Simulation summary

Crystal	Symmetry	Theory	Result
Ca2LaSbO6	P21/c	r2SCAN	elastic constant C46 4.5 GPa
K4EuGe2Se6	C2	r2SCAN+rVV10 shifted to the HSE06 gap	n(0) 2.11; ε_∞ 4.47; refractive index at 589 nm 2.29; birefringence Δn at long wavelengths 0.138; double refraction for 589 nm light 0.236; direct absorption onset at α = 1 μm⁻¹ 2.27 eV
ScZr4Pd5	P4/mmm	r2SCAN	imaginary dielectric function ε_2 (interband only) at 0.5 eV 76; imaginary dielectric function ε_2 (interband only) at 0.75 eV 45; imaginary dielectric function ε_2 (interband only) at 1 eV 26; imaginary dielectric function ε_2 (interband only) at 1.25 eV 19; imaginary dielectric function ε_2 (interband only) at 1.5 eV 14; imaginary dielectric function ε_2 (interband only) at 2 eV 6.6
Hf4Te5S	C2/m	r2SCAN+rVV10	S 3p PDOS per atom integrated over occupied states 4.3; S 3p-band center vs. E_F (occupied states) -6.85 eV
KPrO2	R-3m	r2SCAN shifted to the HSE06 gap	n(0) 1.85; ε_∞ 3.41; refractive index at 589 nm 1.88; birefringence Δn at long wavelengths 0.095; double refraction for 589 nm light 0.103; reciprocal dispersive power 35
Y3SbS2	P-3m1	r2SCAN	color coordinate L* 65; a* 8; CIELAB b* 18; chroma C* 20
KLiFe2I8	C2/m	r2SCAN+U+rVV10	Fe spin moment magnitude (with SOC) 3.81 μB
Pt2NbGe	Pmma	r2SCAN	shortest Pt–Ge bond length 2.51 Å; shortest Nb–Ge bond length 2.73 Å
Sr3Zn2In2Ge4	P-3m1	r2SCAN	solar absorptance of an opaque sample 51 %; visible light transmittance of a 10 nm film 20 %; spectral extent of optical hyperbolicity 0.00 eV; average interband contribution to Im(ε) in the 800–2500 nm range 6.6
FrZnVF6	Imma	r2SCAN+U	formation enthalpy -3.03 eV per atom
CaCuVTe3	P21/m	r2SCAN+rVV10	Fermi-level density of states g(E_F) in the presence of SOC 0.52 per eV per atom
Mn2VTe4	C2/m	r2SCAN	Mn spin moment magnitude (with SOC) 4.23 μB; V spin moment magnitude (with SOC) 2.43 μB; total m_s (with SOC) 11.06 μB per formula unit